Calculated properties

We ran r2SCAN meta-GGA on a complex of an oxygen vacancy defect and nitrogen on the oxygen site in sapphire (aluminum(III) oxide) (total magnetic moment 0 μB for q = +3 and 1 μB for q = +2, metastable configuration at q = +2) (remark: it has rearranged away from the named sites; such energies were too low in their lab check) and found that its photon energy of vertical emission on electron capture at charge +3, if radiative is 2.30 eV and its Franck-Condon photoionization energy for hole release from charge +3 is 4.85 eV.
We ran r2SCAN meta-GGA on one I atom captured by the Ni monovacancy in NiAl (nickel monoaluminide) (Pm-3m, #221) (I coordinated by 8 Al and 6 Ni, vacancy formation energy included, I from HI releasing H2, removed Ni referenced to elemental Ni) (remark: not checked against measurements) and found that its E_sol (no ZPE) is 6.94 eV and its E_sol (with ZPE) is 6.96 eV.
When erbium on the lithium site in ferroelectric lithium metaniobate is calculated with r2SCAN with HSE06 band edges + a polaron self-interaction correction (remark: the host's gap is unsure; 4f levels left out), the (2+/1+) defect level above the top of the valence band is 4.41 eV and the (2+/1+) defect level below the bottom of the conduction band is 0.62 eV.
When the etch step (*O)3SiF + ClF3(g) → (*O)2SiF2 + *OClF2 (ClF3 breaking the Si-O back bond) on amorphous SiO2 with 4.1 F per nm² (at the Si that starts bonded to F at 1.56, O at 1.61, O at 1.62 and O at 1.64 Å, whose 1.64 Å bond breaks, 1.45 nm² cell) is calculated with HSE06-D3(BJ)//r2SCAN+rVV10 (remark: one edge is a state of the slab's back; one patch of a glass that a learned potential made; one site of one small amorphous model; the surface is metastable, as it has a lower form), the computed initial thin-slab band gap including surface states is 7.63 eV, the vacuum-referenced highest occupied eigenvalue of the slab prior to the step is -9.82 eV, the energy of the lowest unoccupied state of the initial slab, referenced to vacuum is -2.19 eV, the computed band gap of the thin slab at the transition state, including surface states is 4.59 eV and the computed E_gap (thin slab, incl. surface states, products adsorbed) is 4.72 eV.
We ran DD-PBE0 on HSE06 geometries on P on Ga's site in zinc-blende GaP (F-43m) (charge +1, spin 1/2, about C3v symmetry, nucleus: Ga with 4 P at 2.36 Å, 5.87 Å from the atom with the most spin, mean of 3 alike) and found that its ∫(ρ↑ − ρ↓) dV over the atom's Voronoi cell is 0.008 electrons.
When an ordered monolayer of the aminosilane C8H21NSi (O-H* + R-SiMe2(NMe2) → O-SiMe2R* + HNMe2, R = butyl) on hydroxylated monoclinic HfO2(-111), with 2.3 terminal OH and 2.3 bridging OH per nm² (2.29 molecules per nm², 1 per cell) is calculated with rev-vdW-DF2, the number of gauche defects in the chains is 0 per cell, the average number of bonds to the surface is 1 per molecule and the adsorbate–surface Si–O bond length is 1.66 Å.
We ran BEEF-vdW on rescaled rev-vdW-DF2 geometries on the surface-bound F atom on the Si-terminated IrSi(011) slab (axes b < a < c, 1.3 F atoms/nm², most stable site) (remark: the same calculation in rev-vdW-DF2 missed its lab check on pure metals) and found that its ΔE_ads(F) referenced to HF(g) − ½ H2(g), exothermic negative is -1.66 eV.
When CO* on Si-terminated NiSi2(111) precovered with 15.6 Si*/nm² (periodic surface cell of 1.15 square nanometres) is calculated with rev-vdW-DF2, the net atoms-in-molecules (AIM) charge of the adsorbate is -0.05 e, the ΔΦ (after minus before adsorption) is -0.03 eV and the top harmonic vibrational frequency of the adsorbed species is 2100 cm-1.